| compound | symmetry | functional | ΔE_mix vs. P4/mmm K₂AuBr₄ and P4/mmm K₂AuCl₄ [meV/atom] |
|---|---|---|---|
| K₂AuBr₂Cl₂ | Cmmm | MS-PBEl | 1.084 |
| K₂AuBrCl₃ | Amm2 | r2SCAN+SOC | 0.110 |